Computed values

Q: What does r2SCAN give for orthorhombic HfNbTa₂Ge₂ (Cmcm)?
A: The formation energy is -0.5 eV/atom.

Q: What does r2SCAN+D3(BJ)-ATM give for rhombohedral CsAcSeTe (R3m) (-2.4% uniaxial strain along [0001])?
A: The calculated smallest direct gap is 2.632 eV.

Task: estimate the PBEsol result for monoclinic LaY₃O₈ (Cm).
Answer: mean electronic relative permittivity 4.318 and long-wavelength refractive index (mean over directions) 2.078

Task: estimate the PBEsol result for triclinic Ga₆N₂P₂BiSb (P1).
Answer: density 6.036 g/cm³, mean distance to the nearest neighbour 2.159 Å, lattice constant a 6.577 Å, lattice constant b 6.579 Å, lattice constant c 6.589 Å and mean distance from Sb to its 4 nearest neighbours 2.632 Å

Task: estimate the r2SCAN result for rhombohedral Hf₅Ga₂C₃ (R3̄m).
Answer: lowest optical phonon at the zone centre (negative if imaginary) 48.66 cm⁻¹

Q: What does HSE06 give for SrH2PbO2Cl2 (Cm)?
A: The calculated band gap is 4.6 eV.

Q: What does LDA give for tetragonal AlBP₂ (P4̄m2) (-0.5% biaxial strain in the (001) plane)?
A: The calculated smallest direct gap is 0.673 eV.

Q: What does PBEsol give for tetragonal ScAsTe (P4/nmm) (remark: without LO-TO splitting)?
A: The highest zone-center phonon is 232 cm-1.